β-Sn in I41/amd, (001) surface, 4.0 Å film
functional: PET-OMat-S (machine-learned potential)
surface energy σ: 0.4 J/m^2
experimental value: Sn (I41/amd): mean surface energy = 0.68 J/m² (solid at melting point)

Ag, (001) face, t_film = 8.1 Å
functional: DFT (PBE)
remark: doubtful: it includes the strain energy of another functional's geometry
surface energy σ: 0.8 J/m^2
experimental value: Ag (Fm-3m): mean surface energy = 1.14 J/m²

orthorhombic PdTh in Pnma, (001) face, t_film = 14.5 Å
functional: PET-OMat-S (machine-learned potential)
surface energy σ: 1.3 J/m^2

chalcopyrite GaCuSe₂, (110) face, t_film = 6.0 Å
functional: CHGNet 0.3.0 (machine-learned potential)
surface energy σ: 0.2 J/m^2

Cu2Sb in P4/nmm, (100) surface, 4.0 Å film
functional: vdW-DF2
remark: doubtful: it includes the strain energy of another functional's geometry
surface energy σ: 0.5 J/m^2

CoNiGeSi in P21, (100) surface, 4.6 Å film
functional: DFT-LDA
remark: doubtful: it includes the strain energy of another functional's geometry
surface energy σ: 1.5 J/m^2

RuS2 in Pnnm, (001) surface, 3.6 Å film
functional: PET-OMAD-S (machine-learned potential)
surface energy σ: 1.2 J/m^2

CoNiCu in I4mm, (110) surface, 3.5 Å film
functional: DFT (PBEsol)
remark: doubtful: it includes the strain energy of another functional's geometry
surface energy σ: 2.7 J/m^2

LaSi2NbO8 in I-4m2, (100) surface, 6.9 Å film
functional: DFT (PBEsol)
surface energy σ: 0.5 J/m^2

CuPt-ordered InGaSb2 in R3m, (11-20) surface, 4.5 Å film
functional: MACE-MPA-0 (machine-learned potential)
surface energy σ: 0.3 J/m^2

tetragonal VLaO₄, (100) face, t_film = 11.3 Å
functional: WC
surface energy σ: 0.5 J/m^2

tetragonal FeLaSi in P4/nmm, (100) face, t_film = 16.2 Å
functional: DFT (PBEsol)
remark: doubtful
surface energy σ: 1.6 J/m^2